1. Sr$_3$CaO$_4$ (Pm-3m): r2SCAN electronic part of the relative permittivity (ε$_{el}$) 3.53, lowest zone-centre optical mode frequency 87 1/cm, highest phonon frequency at Γ with the non-analytical term correction 494 1/cm
2. Ca3Ga4C6 (P6/mmm): r2SCAN incompressibility 93 GPa
3. Hg$_2$Ni$_3$O$_8$ (C2/m): r2SCAN+U magnetization M 0.0 μ_B/atom
4. Zr$_4$C$_3$O (Pm-3m): r2SCAN density ρ 6.78 g/cm^3, energy above the convex hull of competing phases 42 meV/atom, cohesive energy of the solid 7.55 eV atom⁻¹, DOS(E$_F$) 0.24 per eV per atom
5. ScTeI (Pmmn): DD-r2SCANH with spin-orbit coupling difference between the lowest direct and fundamental band gaps (E$_{dir}$ − E$_g$) in DD-r2SCANH 0.03 eV
6. Fe$_2$TaSi (Fm-3m): r2SCAN magnetization M 0.0 μ_B/atom
7. Na$_2$In$_2$Sb$_7$As (P2$_1$/m), temperature: 600, bands: hse06, carriers: electrons, doping: 19: perturbation theory (r2SCAN) ion-clamped dielectric constant passed to AMSET 12.7
8. K5InSe4 (Pmn21), (010) surface: r2SCAN+rVV10 surface energy σ 0.2 J/m2
9. V$_2$Mo$_3$ (R-3m), (11-26) facet: r2SCAN vacuum work function 3.9 eV
10. CoSc$_3$O$_6$ (R-3), temperature: 300: r2SCAN c-axis lattice thermal conductivity at 300 K from the Boltzmann transport equation with r2SCAN 18.19 W/mK
11. La$_7$Y$_2$BiP$_6$S$_2$ (R-3): r2SCAN, with independent particles imaginary refractive index k of the film at 193 nm 2.01, film RI at 193 nm 1.94, absorber thickness for OD = 3 at λ = 193 nm 53 nm
12. Ba$_2$IrO$_3$ (Immm): Eliashberg theory (on r2SCAN's linear response, with PBEsol's spin-orbit correction) γ (r2SCAN, with SOC correction if any) 4.97 mJ/(mol K²), T$_c$ (anisotropic Eliashberg, r2SCAN, any SOC correction included) 0.0 K, total EPC strength 0.11, isotropic Eliashberg T$_c$ (r2SCAN, SOC-corrected where applicable) 0.0 K, r2SCAN λ⟨ω²⟩ with spin-orbit correction where applied 149 meV², Allen–Dynes logarithmic average frequency 20.8 meV
13. Li$_2$InPO$_2$N$_2$ (Pmn2$_1$): HSE06 magnetization M 0.0 μ_B/atom
14. KBiTe$_2$ (R-3m), temperature: 600, bands: hse06, carriers: holes, doping: 19: AMSET without the carriers' screening of phonons (r2SCAN's bands fitted to HSE06's, with spin-orbit coupling) S (AMSET, p = 10¹⁹ cm⁻³, T = 600 K) 535 μV K⁻¹, (S²σ)_max for hole doping (AMSET, T = 600 K) 7.1 μW/(cm K²), AMSET best-axis power factor S²σ at optimal hole doping at 600 K 10.1 μW/(cm K²), best-to-worst-axis S²σ ratio at 600 K from AMSET, at the hole concentration that maximises the best-axis S²σ 8.5, peak p-type ZT at 600 K with an assumed lattice thermal conductivity 0.37
15. MoNS (R-3m): r2SCAN+rVV10 magnetization M 0.0 μ_B/atom
16. BePdSe2 (P42/mmc): r2SCAN E$_f$ -0.6 eV atom⁻¹